First-principles data

LiCrF4 (P21/c) was studied in PBE, where its magnetic moment per atom equals 0.50 Bohr magnetons per atom.
Within PBE, K3BiO4 (P-1, no. 2) is found to have a ΔH_f of -1.30 eV per atom.
LaNiGa (P-62m, no. 189) was studied in r2SCAN, where its ΔH_f equals -0.55 eV per atom.
CsFeTiO4 (Pmma, no. 51) was studied in r2SCAN+U, where its mean atomic volume equals 21.6 Å^3/atom.